Simulation summary

- Sc3RhAl3Sn2 (space group P-62m): DFT-PBEsol (remark: doubtful) N(E) within ~0.2 eV of EF 0.304 states/eV per atom